According to DFT-r2SCAN, BiCu₂Ag₂Sb (P4̄m2) has a cell volume per atom of 20.2 Å³ per atom.
At the vdW-DF-C09 level, Ta3W2Ru (P4/mmm) shows an enthalpy of formation of -0.23 eV per atom.